DFT results

* h-BN, (Va_N–C_B) defect complex, at the measured lattice, charge -1, spin 1/2, about C1 symmetry, nucleus: C with 2 B at 1.55 to 1.71 Å and 1 N at 1.60 Å, part of the defect and with the most spin: DD-PBE0 on HSE06 geometries (remark: this charge is never the stable one) carbon-13 contact hyperfine coupling 79.4 MHz, dipolar part of the ¹³C hyperfine interaction, (A∥ − A_iso)/2 59.0 MHz, atomic spin population (Voronoi partitioning) 0.632 electrons
* cubic C in Fd-3m, no. 227, (N_C–Mg_C) defect complex, charge +1, spin 1, about C3v symmetry, nucleus: C with 4 C at 1.52 to 1.55 Å, 2.31 Å from the atom with the most spin, mean of 3 alike: r2SCAN on HSE06 geometries (remark: in a test radical the isotropic part was over 25% off the all-electron value) carbon-13 contact hyperfine coupling 13.7 MHz, dipolar part of the ¹³C hyperfine interaction, (A∥ − A_iso)/2 2.62 MHz
* 4H-SiC in P6_3mc, no. 186, (C_i–Ti_Si) defect complex, 4H polytype, charge +1, spin 1/2, on the quasi-cubic site of Si, about Cs symmetry, nucleus: C with 1 C at 1.29 Å, 2 Si at 1.89 Å and 1 Ti at 2.31 Å, with the most spin: PBEsol on HSE06 geometries (remark: this charge is never the stable one) carbon-13 contact hyperfine coupling 21.8 MHz, dipolar part of the ¹³C hyperfine interaction, (A∥ − A_iso)/2 22.7 MHz, atomic spin population (Voronoi partitioning) 0.245 electrons
* wurtzite AlN in P63mc, C on N's site next to Si on Al's site, charge +1, spin 1/2, about Cs symmetry, nucleus: C with 1 Si at 1.82 Å and 3 Al at 1.99 to 2.11 Å, part of the defect and with the most spin: HSE06 carbon-13 contact hyperfine coupling 26.2 MHz, dipolar part of the ¹³C hyperfine interaction, (A∥ − A_iso)/2 54.9 MHz, atomic spin population (Voronoi partitioning) 0.609 electrons, l = 0 projected spin population in the atom's PAW sphere 0.014 electrons, p-projected spin magnetization within the atom's PAW sphere 0.308 electrons
* sinoite (Si2N2O), (C_N–B_Si) defect complex, charge -1, spin 1/2, about C1 symmetry, nucleus: C with 1 B at 1.63 Å and 2 Si at 1.81 Å, part of the defect and with the most spin: r2SCAN on HSE06 geometries (remark: in a test radical the isotropic part was over 25% off the all-electron value) carbon-13 contact hyperfine coupling 117 MHz, dipolar part of the ¹³C hyperfine interaction, (A∥ − A_iso)/2 68.0 MHz
* monoclinic ZrO2, (Sc_Zr–C_O) defect complex, charge 0, spin 1/2, on the O site with 3 Zr at a mean 2.09 Å, about C1 symmetry, nucleus: C with 1 O at 1.41 Å, 3 Zr at 2.22 to 2.81 Å and 1 Sc at 2.30 Å, part of the defect and with the most spin: DD-PBE0 on HSE06 geometries (remark: this charge is never the stable one) carbon-13 contact hyperfine coupling 69.2 MHz, dipolar part of the ¹³C hyperfine interaction, (A∥ − A_iso)/2 58.1 MHz, atomic spin population (Voronoi partitioning) 0.629 electrons
* sapphire (Al2O3), (Ca_Al–C_Al) defect complex, charge +1, spin 1/2, about C1 symmetry, nucleus: C with 3 O at 1.28 to 1.30 Å, part of the defect, 2.71 Å from the atom with the most spin: DD-PBE0 on HSE06 geometries (remark: a lower, rearranged state exists) carbon-13 contact hyperfine coupling 0.08 MHz, dipolar part of the ¹³C hyperfine interaction, (A∥ − A_iso)/2 0.78 MHz, atomic spin population (Voronoi partitioning) -0.001 electrons